corundum-type indium sulfide, hole-type charge carriers / r2SCAN + SOC (remark: The undoped crystal's own electrons and holes change the coefficient by 10 μV/K or more up to 10¹⁸ per cm³ at 900 K, and the second set's often at heavier doping and lower temperature too. Those values hang on the gap, and on giving electrons and holes the same relaxation time. r2SCAN usually makes a gap too narrow. HSE06 gives these bands a gap of 1.40 eV) / peak τ-scaled power factor σS²/τ at 300 K: 20 ×10¹⁰ W/(m K² s) / peak τ-scaled power factor σS²/τ at 600 K: 47 ×10¹⁰ W/(m K² s) / peak τ-scaled power factor σS²/τ at 900 K: 66 ×10¹⁰ W/(m K² s)
KBiO2 [C2/c], electrons / HSE06 + SOC / peak τ-scaled power factor σS²/τ at 300 K: 3.8 ×10¹⁰ W/(m K² s) / peak τ-scaled power factor σS²/τ at 600 K: 10 ×10¹⁰ W/(m K² s) / peak τ-scaled power factor σS²/τ at 900 K: 18 ×10¹⁰ W/(m K² s)
SbAsS3 [Pnma], electrons / r2SCAN + SOC / peak τ-scaled power factor σS²/τ at 300 K: 13 ×10¹⁰ W/(m K² s) / peak τ-scaled power factor σS²/τ at 600 K: 38 ×10¹⁰ W/(m K² s) / peak τ-scaled power factor σS²/τ at 900 K: 57 ×10¹⁰ W/(m K² s)
tetragonal cesium lead bromide, hole-type charge carriers / HSE06 + SOC / peak τ-scaled power factor σS²/τ at 300 K: 1.7 ×10¹⁰ W/(m K² s) / peak τ-scaled power factor σS²/τ at 600 K: 4.8 ×10¹⁰ W/(m K² s) / peak τ-scaled power factor σS²/τ at 900 K: 11 ×10¹⁰ W/(m K² s)
Ca3SnF2 [Cmcm], hole-type charge carriers / r2SCAN + SOC (remark: The undoped crystal's own electrons and holes change the coefficient by 10 μV/K or more up to 10¹⁸ per cm³ at 900 K, and the second set's often at heavier doping and lower temperature too. Those values hang on the gap, and on giving electrons and holes the same relaxation time. r2SCAN usually makes a gap too narrow. HSE06 gives these bands a gap of 1.39 eV) / peak τ-scaled power factor σS²/τ at 300 K: 7.2 ×10¹⁰ W/(m K² s) / peak τ-scaled power factor σS²/τ at 600 K: 14 ×10¹⁰ W/(m K² s) / peak τ-scaled power factor σS²/τ at 900 K: 24 ×10¹⁰ W/(m K² s)
LaScMoO6 [P312], negative charge carriers (e⁻) / r2SCAN + SOC / peak τ-scaled power factor σS²/τ at 300 K: 7.5 ×10¹⁰ W/(m K² s) / peak τ-scaled power factor σS²/τ at 600 K: 14 ×10¹⁰ W/(m K² s) / peak τ-scaled power factor σS²/τ at 900 K: 15 ×10¹⁰ W/(m K² s)
double perovskite Ba2SmSbO6, hole-type charge carriers / r2SCAN + SOC / peak τ-scaled power factor σS²/τ at 300 K: 34 ×10¹⁰ W/(m K² s) / peak τ-scaled power factor σS²/τ at 600 K: 59 ×10¹⁰ W/(m K² s) / peak τ-scaled power factor σS²/τ at 900 K: 71 ×10¹⁰ W/(m K² s)
SiP2O7 [P21/c], electrons / r2SCAN + SOC / peak τ-scaled power factor σS²/τ at 300 K: 3.0 ×10¹⁰ W/(m K² s) / peak τ-scaled power factor σS²/τ at 600 K: 8.2 ×10¹⁰ W/(m K² s) / peak τ-scaled power factor σS²/τ at 900 K: 15 ×10¹⁰ W/(m K² s)
C12H8FeN10 [C2/m], negative charge carriers (e⁻) / HSE06 + SOC (remark: The electrons are so heavy that they may hop rather than move in bands, which the calculation assumes) / peak τ-scaled power factor σS²/τ at 300 K: 6.7 ×10¹⁰ W/(m K² s) / peak τ-scaled power factor σS²/τ at 600 K: 6.9 ×10¹⁰ W/(m K² s) / peak τ-scaled power factor σS²/τ at 900 K: 6.4 ×10¹⁰ W/(m K² s)
CuPt2S4 [P2/m], hole-type charge carriers / r2SCAN + SOC (remark: The undoped crystal's own electrons and holes change the coefficient by 10 μV/K or more up to 10¹⁹ per cm³ at 600 K and up to 10²⁰ at 900 K, and the second set's often at heavier doping and lower temperature too. Those values, of which some even have their sign reversed, hang on the gap, and on giving electrons and holes the same relaxation time. r2SCAN usually makes a gap too narrow. HSE06 gives these bands a gap of 0.98 eV) / peak τ-scaled power factor σS²/τ at 300 K: 27 ×10¹⁰ W/(m K² s) / peak τ-scaled power factor σS²/τ at 600 K: 42 ×10¹⁰ W/(m K² s) / peak τ-scaled power factor σS²/τ at 900 K: 48 ×10¹⁰ W/(m K² s)
Sr2SnSe3 [Immm], electrons / r2SCAN + SOC / peak τ-scaled power factor σS²/τ at 300 K: 23 ×10¹⁰ W/(m K² s) / peak τ-scaled power factor σS²/τ at 600 K: 62 ×10¹⁰ W/(m K² s) / peak τ-scaled power factor σS²/τ at 900 K: 97 ×10¹⁰ W/(m K² s)
ordered AuBSe0.5S1.5 [C2], hole-type charge carriers / r2SCAN + SOC / peak τ-scaled power factor σS²/τ at 300 K: 10 ×10¹⁰ W/(m K² s) / peak τ-scaled power factor σS²/τ at 600 K: 26 ×10¹⁰ W/(m K² s) / peak τ-scaled power factor σS²/τ at 900 K: 39 ×10¹⁰ W/(m K² s)